Computed values

Q: What does PET-MAD-S 1.6 (machine-learned potential) give for ordered Zr0.75Hf0.25O2 [Pmm2] ([001] axis strained uniaxially by +1%)?
A: The strain energy is 0.968 meV atom⁻¹ and the σ (uniaxial, tension positive) is 2.747 GPa.

Task: estimate the PBEsol result for cobalt platinum silicide (Co2Pt3Si10) [I4/mmm] (biaxially strained by -2.4% in the (001) plane).
Answer: density of states within about 0.4 eV of the Fermi energy 0.183 states/eV per atom, strain energy 9.031 meV atom⁻¹ and ⟨σ_∥⟩ (tension positive) -4.218 GPa